We ran RPBE//r2SCAN+rVV10 on the etch step F2(g) → F (on a further Si) + F (on the site's neighbour Si), with the surface's Si-Si parted (the first reaction of F2 near the Si-Si chain bond of (*Si)(*SiF)2SiF) on Si(110):F (1 F per top Si) (1.25 nm² surface cell) (remark: not checked against measurements) and found that its adsorption energy ΔE_ads of the unreacted species (more negative = more strongly bound) is 0.11 eV and its reaction energy ΔEr (product relative to isolated reactants) is -5.56 eV. We ran rev-vdW-DF2//r2SCAN+rVV10 on the reaction N-H* + AlMe2Cl → N-AlMe2* + HCl (first ligand exchange) on β-phase Si3N4(0001) at coverages of 6.0 NH2 nm⁻² and 6.0 NH nm⁻² (1.50 nm² supercell) (remark: not checked against measurements) and found that its binding energy of the reactant to the surface (negative if bound) is -1.64 eV, its net energy change from isolated reactants to isolated products is 0.29 eV, its net energy change from isolated reactants to isolated products at the most favorable site examined is 0.24 eV, its energy of reaction with all products still adsorbed, relative to the isolated reactants is 0.03 eV and its desorption energy E_des of the gaseous product is 0.26 eV. We ran rev-vdW-DF2//r2SCAN+rVV10 on the etch step Br2(g) → Br (on 1 C and 1 Si) + Br (on 1 Si) (Br2 breaking its Br-Br bond) on bare 4H-SiC(11-20) (1.07 nm² cell) (remark: not checked against measurements) and found that its adsorption energy E_ads prior to reaction, with negative values for exothermic adsorption is -1.41 eV, its ΔE from the separated reactants to the product is -1.98 eV and its ΔE of the same dissociation (separated reactants → most stable product found, not necessarily bonded as written) is -3.05 eV. We ran HSE06-D3(BJ)//r2SCAN+rVV10 on the reaction O-Ti(OtBu)3* + H2O → O-Ti(OH)(OtBu)2* + tBuOH (co-reactant's ligand exchange; following O-H* + Ti(OtBu)4 → O-Ti(OtBu)3* + tBuOH; the grafted Ti is bonded to one O of the surface) on hydroxylated α-cristobalite SiO2(101) (single silanols, 4.9 OH/nm²) (1.63 nm² supercell) (remark: not checked against measurements) and found that its binding energy of the reactant to the surface (negative if bound) is -0.75 eV, its net energy change from isolated reactants to isolated products is 0.27 eV, its net energy change from isolated reactants to isolated products at the most favorable site examined is 0.22 eV, its energy of reaction with all products still adsorbed, relative to the isolated reactants is -0.26 eV and its desorption energy E_des of the gaseous product is 0.53 eV. When the reaction SiCl4 → SiCl3* + Cl* (dissociative adsorption) on bare anatase TiO2(101) (1.16 nm² cell) is calculated with r2SCAN+rVV10 (remark: not checked against measurements), the binding energy of the reactant to the surface (negative if bound) is -0.67 eV and the ΔE_rxn (separated reactants → product) is -1.63 eV. When the reaction BCl3(g) → BCl2* + Cl* (dissociative adsorption) at the two atoms of one dimer (bare Ge and bare Ge) on otherwise Cl-covered Ge(001)-2×1 (2.56 nm² cell) is calculated with HSE06-D3(BJ)//r2SCAN+rVV10 (remark: not checked against measurements), the E_ads of the unreacted molecule (negative = bound) is -0.64 eV and the ΔE_rxn from the separated reactants to the product is -1.28 eV. We ran RPBE//r2SCAN+rVV10 on the reaction SiH3(NiPr2) → SiH3* + NiPr2* (dissociative adsorption) on bare GaN(10-10) (0.99 nm² supercell) (remark: not checked against measurements) and found that its binding energy of the reactant to the surface (negative if bound) is 0.59 eV. When the ligand transfer F* + Si(CH3)3(NMe2) → NMe2* + SiF(CH3)3, which hands NMe2 to a top Al atom (originally bonded to 2 O and 2 F) on amorphous Al2O3 with 7.2 F per nm² (1.11 nm² cell) is calculated with ωB97M-V//r2SCAN+rVV10 (remark: not checked against measurements; one patch of a glass that a learned potential made; the surface is metastable, as it has a lower form), the adsorption energy E_ads prior to reaction, with negative values for exothermic adsorption is -1.31 eV, the energy of reaction between the separated reactants and the separated products is -0.13 eV, the energy of the adsorbed products relative to the separated reactants, before desorption is -0.52 eV and the desorption energy (E_des) of the gas-phase product is 0.39 eV. We ran ωB97M-V//r2SCAN+rVV10 on the reaction O-H* + ZrCp(NMe2)3 → O-Zr(C5H5)(NMe2)2* + HNMe2 (first ligand exchange) on hydroxylated monoclinic HfO2(-111), with 2.3 terminal OH, 2.3 bridging OH and 2.3 H2O per nm² (1.31 nm² cell) (remark: not checked against measurements) and found that its E_ads of the unreacted molecule (negative = bound) is -1.15 eV, its E(separated products) − E(separated reactants) is -1.81 eV and its E(adsorbed products) − E(separated reactants), before desorption is -1.43 eV. When the reaction GaCl3(g) → GaCl2* + Cl* (dissociative adsorption; GaCl2 goes to the As atom and Cl to the Ga atom) at the two atoms of one dimer (bare Ga and bare As) on c(4×4)α reconstruction of clean GaAs(001) (central dimer of the block, 1.28 nm² surface cell) is calculated with r2SCAN+rVV10 (remark: not checked against measurements), the E_ads of the unreacted molecule (negative = bound) is -1.41 eV and the ΔE_rxn from the separated reactants to the product is -1.09 eV. When the reaction C-H* + ZnEt2 → C-ZnEt* + C2H6 (ligand exchange on a hydrogen-ended surface) on diamond(111) surface terminated by one H atom on every top-layer C atom (0.88 nm² surface cell) is calculated with HSE06-D3(BJ)//r2SCAN+rVV10 (remark: not checked against measurements), the E_ads of the unreacted molecule (negative = bound) is -0.53 eV, the E(separated products) − E(separated reactants) is -0.24 eV, the E(adsorbed products) − E(separated reactants), before desorption is -0.50 eV and the E_des of the gaseous product is 0.26 eV. When the reaction SiH2Cl2(g) + Cl* → H* + SiHCl3(g) (exchange with a surface group; the two bonds swap partners) at a surface Sn atom next to Ge on Cl-covered Ge(001)-2×1 (2.56 nm² cell) is calculated with rev-vdW-DF2//r2SCAN+rVV10 (remark: not checked against measurements), the E_ads of the unreacted molecule (negative = bound) is -0.23 eV, the E(separated products) − E(separated reactants) is -0.11 eV, the E(adsorbed products) − E(separated reactants), before desorption is -0.40 eV and the E_des of the gaseous product is 0.29 eV.